{"formula": "gaseous BMe2(CH2Ph)⁺", "case": "doublet, cation of: (benzyl)dimethylborane", "xc": "ωB97X-D3(BJ)", "maximum Hirshfeld α − β electron population of any one Me ligand": 0.02, "Hirshfeld spin population on the benzyl ligand": 0.89}